DFT results

DFT (r2SCAN) gives rhombohedral Th2SiP (R-3m) a formation energy of -1.23 eV/atom.
r2SCAN+rVV10 predicts that trigonal NaRbTeCl6 (P312) has a formation energy of -1.44 eV/atom.